Computed values

Crystal  Symmetry  Functional  Formation energy [eV/atom]
K4ZnAs2  R-3m  GGA-PBE  -0.46